DFT results

According to RPBE at r2SCAN's lattice, the (Ga$_{\mathrm{Si}}$–C$_{\mathrm{i}}$) defect complex in diamond cubic silicon (Fd$\bar{3}$m, no. 227) (charge -1, Cs symmetry) has a ⟨d(C–Si)⟩ (defect C, 3 neighbors, 64-site cell, 1 k-point) of 1.796 Å. At the r²SCAN level, interstitial H paired with Ru substituting for Cu in Cu (copper) (Fm$\bar{3}$m, no. 225) (108-site supercell, 1.69 Å apart, sharing 3 host neighbours, H beside 3 Cu) shows a change in relaxation volume upon pair formation of 1.6 Å^3, a maximum host-atom displacement of 0.14 Å, a q$_{Bader}$(Ru) of -0.17 e, a d$_{min}$(Ru-Cu) of 2.53 Å, an offset Δr(Ru) from the lattice site of 0.06 Å and a q$_{Bader}$(H) of -0.26 e. According to transition-state theory on r2SCAN+rVV10 (no better than guessing on published processes), the initial uptake of Ge2H6 with no inhibitor on bare Si(100), with buckled dimers (p(2×2)) versus methylated amorphous SiO2 (a model of SiOCH), with 2.8 Si-CH3 and 1.4 OH per nm² (precursor at 10 Pa) (remark: this method missed its lab check on sticking probabilities; first steps on ideal surfaces, not a film's selectivity; one patch of a glass that a learned potential made; the slab may have a lower form; this approach missed its lab check on selectivity) has a log10 uptake rate ratio (bare Si to SiOCH) at 400 °C of 15.2 and a log10 uptake rate ratio (bare Si to SiOCH) at 500 °C of 13.5. At the LAK + Landauer transport level, Ti substituting for Ru at the Σ3 (112)[1-10] symmetric tilt grain boundary in CsCl-type RuAl (2.29 solute atoms per nm²) (remark: the same calculation in r2SCAN missed its lab check on pure metals' clean boundaries; the solute changed the boundary's structure; may not be converged) shows an excess specific resistance relative to the clean boundary of 0.463 fΩ m², an areal resistance of 1.16 fΩ m², a mean reflection coefficient for electrons of 61.3 % and a Landauer–Büttiker conductance per unit area of 0.5286 ×10¹⁵ S/m². At the a collision-limit estimate on CCSD(T)//PBE0-D3(BJ) with Lindemann falloff level, the gas-phase reaction Ru(CO)4 → Ru(CO)3 + CO (remark: not checked against measurements) shows a log10 of the upper-bound rate coefficient in s⁻¹ (300 °C, 100 Pa N$_{2}$ buffer gas) of 2.1. At the r2SCAN ΔSCF level, an added Al atom (bonded to 5 O at 1.84 to 2.02 Å and 1 N at 2.04 Å; 2.0 Å into the amorphous Al2O3 from the electrode's outer plane) at Al on Ti's site (2.0 Å into the amorphous Al2O3 from the electrode's outer plane) in a stack of TiN(001)/amorphous Al$_{2}$O$_{3}$/TiN(001) with an excess of 5.2 O atoms nm⁻² (remark: atoms' shifts narrowly missed their lab check; one small model of the interface; the stack has a lower, rebuilt form; includes a wider rearrangement of the stack; atoms move off their sites; the oxide's binding energies are probably too high) shows an Al 2p BE (vs. E$_{F}$, calibrated to one measured line) of 74.43 eV. At the B2GP-PLYP-D3(BJ)//ωB97X-D3(BJ) level, the gas-phase ion-pair formation e⁻ + ZnH(hmds) → Zn(hmds)⁺ + H⁻ + e⁻ (hmds: bis(trimethylsilyl)amido) (remark: not checked against measurements) shows a thermodynamic energy threshold E$_{thr}$ at 0 K of 10.23 eV. At the r²SCAN level, a regular Si-Si bond near the interface of Si4O5N2 on Si(001) (1.0 Å into the Si from interface 1, total charge 0, reaction: Si-Si + H2 → Si-H + H-Si) (remark: one path at one site in one model; only H's modes are counted; not checked against measurements) shows a ZPE correction to the forward barrier (H) of 0.010 eV, a zero-point vibrational energy (ZPVE) correction to the forward barrier height, deuterium case of 0.007 eV, a zero-point vibrational energy correction to the reverse activation barrier, ordinary hydrogen (¹H) of -0.096 eV, a ΔZPE of the reverse barrier with deuterium of -0.068 eV, a zero-point energy correction to the reaction energy, with hydrogen of 0.106 eV and a ΔZPE of reaction for D of 0.075 eV. According to r2SCAN+rVV10, tetrakis(dimethylamido)hafnium adsorbed on a full inhibitor layer of acetic acid (bound by AcOH → C2H3O2* + H*; 3.2 per nm²) on bare C54-TiSi$_{2}$(001) slab (1.57 nm² cell) (remark: not checked against measurements; the slab has a lower form) has a molecular ΔE$_{ads}$ (negative for binding) of -1.02 eV. At the r²SCAN level, the Σ11 (77-1)/(-5-57)[1-10] asymmetric tilt grain boundary in diamond-cubic C (remark: not checked against measurements; a lower structure may exist) shows a grain boundary energy of 3.409 J m-2 and an interfacial excess volume per unit area of 0.12 Å. At the RPBE on rescaled rev-vdW-DF2 geometries level, a single P-for-Ni substitution 3.3 Å under the mixed Ni–Si termination of NiSi(010) (axes b < a < c) (remark: the same calculation in rev-vdW-DF2 missed its lab check on pure metals) shows an E$_{sub}$ (P from PH$_{3}$(g) − 3/2 H$_{2}$(g), Ni to FM bulk Ni) of 2.84 eV and an impurity segregation energy, E(this site) − E(same site type 5.0 Å deep) of -0.15 eV. According to ωB97M-V//ωB97X-D3(BJ), the gas-phase dissociation SiMe2I2 → SiMe2I + I (remark: not checked against measurements) has a bond dissociation energy at 0 K of 3.29 eV.